Simulation summary

Task: estimate the PBEsol on rescaled r²SCAN geometries result for a free-standing wire, 1.53 nm across and running along [2$\bar{1}$$\bar{1}$0], of osmium [P6$_3$/mmc] (36 atoms per unit cell, T = 300 K, transport along the wire axis) (remark: not checked against measurements).
Answer: ballistic conductance 34.8 G₀, area-specific ballistic conductance G$_{bal}$/A 1.47 ×10¹⁵ S/m², ballistic conductance per unit area normalised by its bulk value 1.24 and ratio of electrical conductivity to that of the bulk for a common constant relaxation time 0.835

Task: estimate the r²SCAN+rVV10 result for the band of the C-C stretch of CH bonded to two C and Ru (mixed with the bend of CH bonded to two C and Ru; the 4th highest in wavenumber of 4 such; one mode per cell) at the reacting site after the step aniline → NHPh* + H* (aniline dissociates at a bond to H) on clean Ru(0001) (1.0 nm² supercell) (remark: not checked against measurements; the product may have lower forms).
Answer: out-of-plane IR intensity per cell 1.3 km/mol

Task: estimate the HSE06 ΔSCF on r²SCAN+rVV10 geometries result for a C atom (in C2H7AlN; bonded to 3 H and C) of the adsorbed product of the step N-AlEt2* + NH3 → N-AlEt(NH2)* + C2H6 (earlier: AlEt3 monomer binds at N-H and loses Et as C2H6) on NH$_2$/NH-terminated β-Si$_3$N$_4$(0001) with 6.0 NH$_2$ nm⁻² and 6.0 NH nm⁻² (adsorbed at an areal density of 0.67/nm²) (remark: its lab check passed, but had no case like this; the product may have lower forms).
Answer: C 1s binding energy (referenced to the vacuum level of the adsorbate-free surface, calibrated to one measured line) 289.02 eV

Task: estimate the HSE06 ΔSCF on r²SCAN+rVV10 geometries result for a C atom (bonded to 2 N, and to Hf of the surface) of intact adsorbed 1,3-dimethylimidazol-2-ylidene on HfO$_2$ (amorphous, 6.7 surface OH per nm²) (adsorbed at an areal density of 0.84/nm²) (remark: its lab check passed, but had no case like this; one small patch, and a learned potential made the glass).
Answer: C 1s binding energy (referenced to the vacuum level of the adsorbate-free surface, calibrated to one measured line) 290.47 eV

Q: What does DFT-LDA give for monolayer NbOCl$_2$ in the NbOI$_2$ structure (with +2% biaxial strain applied, after relaxing an initially polar structure) (remark: not checked against measurements)?
A: The 2D stress along the metal-oxygen chain axis (positive if tensile) is 2.38 N/m and the 2D stress along the halogen-bridged axis (positive if tensile) is 1.44 N/m.

Task: estimate the vdW-DF2 result for Ni(acac)2 adsorbed on bare Cu(111) (coverage 0.67 per nm², intact) (remark: the same calculation in r2SCAN+rVV10 missed its lab check).
Answer: adsorption energy (negative if bound) -1.08 eV

Q: What does r²SCAN+rVV10 give for the reaction GeCl2(g) → GeCl2* (addition to dangling bonds; the Ge atom bridges the two sites) at two neighbouring rebonded atoms at a step's foot (bare Si and bare Si) on clean Si(001)-2×1 with rebonded SB steps (4.73 nm² cell) (remark: a structure isn't fully relaxed; the steps were kept buckled, though a level form with spins is lower in some methods)?
A: The R_Ge–Si (product, shorter of two bonds formed) is 2.48 Å and the length of the longer of the two newly formed Ge–Si bonds in the product is 2.49 Å.

Task: estimate the r²SCAN+rVV10 result for a C atom (bonded to 3 H and N; one of 4 alike) of gaseous bis(tert-butylimido)bis(dimethylamido)molybdenum (Mo(NtBu)2(NMe2)2) (gas phase, single molecule).
Answer: minimum C–H bond length 1.09 Å, maximum bond distance r$_{max}$(C–H) 1.10 Å and carbon–nitrogen bond length 1.45 Å

Q: What does r²SCAN on HSE06 geometries give for a V$_\text{Hf}$ center in ordered Hf$_{0.5}$Zr$_{0.5}$O$_2$ [Pc] (polar orthorhombic phase, Hf and Zr in alternate (001) planes, charge -1, spin 1/2, about C1 symmetry, nucleus: Zr with 7 O at 2.05 to 2.33 Å, 4.18 Å from the atom with the most spin) (remark: the state is in doubt; the isotropic part is numerically unsure by about 3 MHz; the isotropic part lacks core polarization; in a test radical the isotropic part was over 25% off the all-electron value)?
A: The isotropic hyperfine parameter a for zirconium-91 is -1.07 MHz.

Q: What does RPBE//r²SCAN+rVV10 give for the reaction H* + H* → H2(g) (recombinative desorption) at the two atoms of one dimer (Ge-H and Ge-H) on Si(001) 2×1 surface without co-adsorbates (surface cell area 2.36 nm²) (remark: not checked against measurements; other bonds change too; the surface rearranged as it relaxed)?
A: The reaction energy including product desorption is 0.81 eV, the energy of reaction to the adsorbed products (desorption not included) is 0.84 eV and the energy needed to release the adsorbed product into the gas phase is -0.02 eV.

Q: What does r²SCAN+rVV10//rev-vdW-DF2 give for the NO overlayer on tetragonal MoSi$_2$(110) (mixed Mo/Si termination) (1.25 nm² surface supercell) (remark: not checked against measurements; at best metastable in rev-vdW-DF2; lies above a mixture of thinner and denser layers in rev-vdW-DF2)?
A: The average adsorption energy per adsorbate at a coverage of 11.2 nm⁻² (negative if bound) is -1.73 eV.

Q: What does ωB97X-D3(BJ) give for the gas-phase reaction MoOF4 + Si(OOH)(OSiH3)3 → MoO(OOSi(OSiH3)3)F3 + HF (second reactant: a molecular model of a hydroperoxide; surface modeled: silica)?
A: The R_Mo–F (reacting bond in reactant 1) is 1.84 Å, the Mo-F Mayer BO (reacting bond, reactant 1) is 0.90, the Mo Hirshfeld charge (first reactant) is 1.13 e, the reacting H-O bond distance in reactant 2 is 0.97 Å and the MBO(H–O) for the reacting bond in the second reactant is 0.96.

Q: What does scalar-relativistic CCSD(T) give for an isolated pair of neutral Ga and Lu atoms (lowest electronic state found, relative to the separate atoms) (remark: not checked against measurements)?
A: The two-body interaction energy at 1.6 Å separation is 13.35 eV, the two-body interaction energy at 2 Å separation is 1.904 eV, the two-body interaction energy at 2.2 Å separation is -0.203 eV and the two-body interaction energy at 2.4 Å separation is -1.195 eV.

Q: What does r2SCAN meta-GGA give for an O atom (bonded to 2 In and 1 Ga; to 3 In without the defect; 3.32 Å from the defect) at interstitial H (charge -1; as a hydroxyl; nearest metals Ga at 2.3 Å, In at 2.5 Å, In at 2.5 Å, In at 2.8 Å and Ga at 2.9 Å) in a-In–Ga–Zn–O with cation ratio In:Ga:Zn = 3:1:1 (remark: such values missed their lab check; a learned potential made the glass; it may ionize in a larger cell; metals trap two of the electrons, and in HSE06 such forms are almost never as stable as charge +1; includes a lasting rearrangement of the glass; the sign means little, as η is near 1)?
A: The NQCC C_Q for ¹⁷O is 1.47 MHz and the η$_Q$ is 0.90.

Task: estimate the r²SCAN + transition-state theory with r²SCAN vibrations result for the Au atom adsorbed on the Al/Au-terminated P21/m-AuAl(10$\bar{1}$) surface (ideally truncated crystal, lowest-energy surface termination, cell angle beta of 92 degrees) (remark: this method missed its lab check on pure metals' adatoms; may depend on the cell's size; this ideal face wouldn't be stable in equilibrium).
Answer: log10 D$_{defect}$ (cm²/s) at 300 °C, ∥ [010] -5.1

Task: estimate the HSE06 hybrid DFT result for Ag_Pt defect in a free-standing 1T-PtSe$_2$ monolayer (remark: depends on the cell's size; such values missed their lab check).
Answer: transition level ε(-1/-2) measured from the VBM 2.25 eV, transition level ε(-1/-2) measured down from the CBM -0.27 eV and defect level ε(-1/-2) with respect to the vacuum level -3.88 eV

Q: What does HSE06 hybrid DFT give for O vacancy with 2 added H atoms near the amorphous HfO$_2$/amorphous In$_3$GaZn$_2$O$_8$ interface (z = 6.4 Å into amorphous In$_3$GaZn$_2$O$_8$, with z = 0 at interface 1) (remark: one site in one model; a lower structure may be missing; the passivant doesn't stay bonded at the defect; not checked against measurements)?
A: The reaction energy of passivation with H$_2$ as the atomic reservoir, E$_F$ at midgap of amorphous In$_3$GaZn$_2$O$_8$ (negative if exothermic) is -2.77 eV.

Q: What does HSE06 on r²SCAN geometries give for a Zn atom (bonded to 4 O; 2.83 Å from the defect) at an O vacancy (charge 0; the missing O was bonded to 1 In and 3 Zn; nearest metals Zn at 1.6 Å, In at 1.7 Å, Zn at 1.8 Å, Zn at 2.8 Å and Zn at 3.3 Å) in amorphous InGaZnO4 (remark: such values missed their lab check; a learned potential made the glass; includes a lasting rearrangement of the glass)?
A: The zinc-67 quadrupolar coupling C_Q is -18.4 MHz.

Task: estimate the GGA-PBEsol result for Sc-site Si at the [001] symmetric tilt Σ5 (210) boundary in the L1₂ intermetallic Al$_3$Sc (one impurity atom per 1.12 nm²) (remark: not checked against measurements).
Answer: Rice-Wang change in work of separation per solute atom, solute left in its as-cleaved position (negative if embrittling) -0.15 eV

Q: What does PBE0-D3(BJ)/SMD//B3LYP-D4 with no outer waters give for the aqueous conversion of [Co(SO3)(H2O)5] (octahedral, quartet, ligand bound by 1 O) to [Co(SO3)(H2O)4] (octahedral, quartet, ligand bound by 2 O) (balanced by liquid water; ligand, in any protonation state: sulfite) (remark: not checked against measurements)?
A: The Gibbs energy change under standard-state conditions at 25 °C is 3.9 kJ mol⁻¹.

Task: estimate the PBEsol + transition-state theory with r²SCAN vibrations result for Al$_2$Ti [Cmmm] (exact stoichiometry, axes chosen so that b > a) (remark: the same calculation in r2SCAN missed its lab check on diffusion in compounds; a lower path may exist).
Answer: -d ln D/d(1/k$_{BT}$) at 300 °C, D being the net-transport (not tracer) diffusivity of Al along b 3.33 eV, log₁₀(D$_b$ / cm² s⁻¹) for net Al transport at 100 °C (non-tracer) -45.4, log₁₀(D$_b$ / cm² s⁻¹) for net Al transport at 300 °C (non-tracer) -29.7 and log₁₀(D$_b$ / cm² s⁻¹) for net Al transport at 400 °C (non-tracer) -25.4

Task: estimate the a collision-limit estimate on r²SCAN-D4//PBE0-D3(BJ) result for the gas-phase reaction BiH2(iBu) → BiH2 + iBu (remark: not checked against measurements).
Answer: log₁₀ of the upper-bound high-pressure-limit rate coefficient in s⁻¹ at 200 °C -0.3, log₁₀ of the upper-bound high-pressure-limit rate coefficient in s⁻¹ at 300 °C 3.1 and log₁₀ of the upper-bound high-pressure-limit rate coefficient in s⁻¹ at 400 °C 5.4

Task: estimate the ωB97X-D3(BJ) result for the gas-phase protonolysis TS for HfI$_4$ + HCl → HfClI$_3$ + HI (on the singlet surface).
Answer: breaking Hf–I bond length 2.93 Å, order of the breaking hafnium-iodine bond from Mayer analysis 0.60, breaking H–Cl bond length 1.59 Å, order of the breaking hydrogen-chlorine bond from Mayer analysis 0.40, d(Hf–Cl) of the forming bond 2.53 Å and BO_Mayer(Hf–Cl) of the forming bond 0.67

Task: estimate the DD-PBE0 result for O_i in a-In-Zn-O (In:Zn = 1:1) (site relaxing to a peroxide at q = 0, d(O–Zn) = 2.12 Å and d(O–In) = 2.19 Å on the first O, d(O–In) = 2.25, 2.34, 2.55 Å on the second, E$_F$ = E$_{CBM}$, μ_O = ½E(O$_2$)) (remark: a learned potential made the glass; not checked against measurements, and a related check on crystals missed; a single hole may be bound too weakly; one site in one model; includes a lasting rearrangement of the glass).
Answer: E$_f$ (q = -1) 0.52 eV